LAK on r²SCAN geometries run on In1 N1 (P6_3mc), threading screw dislocation (TSD), Burgers vector [0001], line along [0001], core structure: double 6 ring, with its middle columns unbonded, dipole array with cores 21 Å apart (remark: the same calculation in HSE06 missed its lab check; the cell has little or no gap, so it may not be converged) finished: topmost filled level measured from the top of the bulk valence band, at a bulk gap of 0.23 eV = 0.74 eV, lowest empty electronic level referenced to the bulk Ev (Eg,bulk = 0.23 eV) = 0.86 eV
dielectric-dependent r²SCAN hybrid on r²SCAN geometries run on B1 P1 (F-43m), 90-degree Shockley partial, Burgers vector 1/6⟨112⟩, line along ⟨110⟩, glide plane (111), core structure: glide set, with the double-period reconstruction, dipole array with cores 16 Å apart (remark: the same calculation in HSE06 missed its lab check) finished: highest occupied electronic state of the two cores, referenced to the bulk valence band edge (bulk Eg = 2.0 eV) = 0.20 eV, lowest unoccupied level relative to the bulk VBM (over both cores, bulk band gap 2.0 eV) = 1.51 eV
dielectric-dependent r²SCAN hybrid on r²SCAN geometries run on ZnSe (F-43m), Lomer edge dislocation, Burgers vector 1/2⟨110⟩, line along ⟨110⟩, glide plane (001), lowest core structure found, dipole array with cores 19 Å apart (remark: the same calculation in HSE06 missed its lab check; the crystal between the cell's cores is strongly sheared) finished: highest occupied electronic state of the two cores, referenced to the bulk valence band edge (bulk Eg = 2.83 eV) = 1.08 eV, lowest unoccupied level relative to the bulk VBM (over both cores, bulk band gap 2.83 eV) = 2.27 eV
HSE06 on r²SCAN geometries run on C (Fd-3m), undissociated 60° dislocation, Burgers vector 1/2⟨110⟩, line along ⟨110⟩, glide plane (111), core structure: glide set, with a 5/7 ring and its core atoms paired along the line, dipole array with cores 12 Å apart (remark: this method missed its lab check) finished: topmost filled level measured from the top of the bulk valence band, at a bulk gap of 5.29 eV = 0.05 eV, lowest empty electronic level referenced to the bulk Ev (Eg,bulk = 5.29 eV) = 4.30 eV
HSE06 on r²SCAN geometries run on BAs (F-43m), 30° Shockley partial, Burgers vector 1/6⟨112⟩, line along ⟨110⟩, glide plane (111), core structure: glide set, with its core atoms paired along the line, dipole array with cores 16 Å apart (remark: this method missed its lab check) finished: highest occupied electronic state of the two cores, referenced to the bulk valence band edge (bulk Eg = 1.84 eV) = 0.12 eV, lowest unoccupied level relative to the bulk VBM (over both cores, bulk band gap 1.84 eV) = 1.16 eV
DFT (r2SCAN) run on In1 P1 (F-43m), undissociated 60° dislocation, Burgers vector 1/2⟨110⟩, line along ⟨110⟩, glide plane (111), core structure: glide set, with a 5/7 ring and a single period, dipole array with cores 20 Å apart (remark: the same calculation in HSE06 missed its lab check) finished: highest occupied electronic state of the two cores, referenced to the bulk valence band edge (bulk Eg = 1.03 eV) = 0.22 eV, lowest unoccupied level relative to the bulk VBM (over both cores, bulk band gap 1.03 eV) = 0.89 eV
DFT (r2SCAN) run on Ga1 P1 (F-43m), positive Frank partial dislocation, Burgers vector b = 1/3⟨111⟩, dislocation line ∥ ⟨110⟩, stacking fault plane (111), most stable core found, periodic dipole array, core–core distance 19 Å (remark: the same calculation in HSE06 missed its lab check; the cell has little or no gap, so it may not be converged; bands overlap or are partly filled) finished: highest occupied electronic state of the two cores, referenced to the bulk valence band edge (bulk Eg = 1.85 eV) = 0.76 eV, lowest unoccupied level relative to the bulk VBM (over both cores, bulk band gap 1.85 eV) = 0.80 eV
LAK on r²SCAN geometries run on As1 In1 (F-43m), positive Frank partial dislocation, Burgers vector b = 1/3⟨111⟩, dislocation line ∥ ⟨110⟩, stacking fault plane (111), most stable core found, periodic dipole array, core–core distance 22 Å (remark: the same calculation in HSE06 missed its lab check; the cell has little or no gap, so it may not be converged; bands overlap or are partly filled) finished: highest occupied electronic state of the two cores, referenced to the bulk valence band edge (bulk Eg = 0.26 eV) = 0.46 eV, lowest unoccupied level relative to the bulk VBM (over both cores, bulk band gap 0.26 eV) = 0.52 eV
HSE06 on r²SCAN geometries run on Ge (Fd-3m), perfect 0° (screw) dislocation, Burgers vector 1/2⟨110⟩, line along ⟨110⟩, core structure: shuffle set, in the middle of a six-membered ring, dipole array with cores 19 Å apart (remark: this method missed its lab check; the cell has little or no gap, so it may not be converged) finished: topmost filled level measured from the top of the bulk valence band, at a bulk gap of 0.77 eV = 0.20 eV, lowest empty electronic level referenced to the bulk Ev (Eg,bulk = 0.77 eV) = 0.31 eV
DFT (r2SCAN) run on Al1 P1 (F-43m), Frank partial bounding an intrinsic stacking fault, Burgers vector b = 1/3⟨111⟩, dislocation line ∥ ⟨110⟩, stacking fault plane (111), most stable core found, periodic dipole array, core–core distance 19 Å (remark: the same calculation in HSE06 missed its lab check) finished: highest occupied electronic state of the two cores, referenced to the bulk valence band edge (bulk Eg = 1.92 eV) = 1.16 eV, lowest unoccupied level relative to the bulk VBM (over both cores, bulk band gap 1.92 eV) = 1.41 eV